Simulation summary

- Sn4HgSe5 (I4/m): PBEsol reflectance at 589 nm 63.37 %, refractive index at 589 nm 4.361, extinction coefficient at 589 nm 4.345, refractive index at 193 nm 1.095, extinction coefficient at 193 nm 1.580